Calculated properties

r2SCAN predicts that Ti3MnMg2O8 [#166] has a volume of 10.9 Å^3/atom.